DFT results

Task: estimate the GGA-PBEsol result for Ba2SiAl in R3m.
Answer: volumetric mass density 3.810 g/cm3, avg. NN distance rNN 2.956 Å, lattice constant a 4.273 Å, unit-cell edge length c 27.26 Å and avg. NN distance at the Si site (3 neighbors) 2.467 Å

Task: estimate the GGA-PBEsol result for KIrS2 in R3m (under uniaxial strain of +3% in the [0001] direction, other dimensions fixed).
Answer: total energy per atom referenced to zero strain 4.638 meV/atom and uniaxial stress (tension positive) 2.703 GPa

Task: estimate the GGA-PBEsol result for Ag2CdSiS4 in I-42m (remark: doubtful).
Answer: average electronic part of the relative permittivity 6.997 and orientationally averaged refractive index in the long-wavelength limit 2.645

Task: estimate the rVV10 result for TiAs2S6 in R3.
Answer: lowest optical phonon frequency at Γ (imaginary shown as negative) 85.80 cm-1